DFT results

Crystal; Space group; Method; Result
cubic Al₄LaY; F-43m; DFT (r2SCAN); mean formation energy of a set of vacancies 1.43 eV
triclinic BeIn₇O₃₂SV₇; P1; r2SCANh; computed VBM–CBM gap 4.40 eV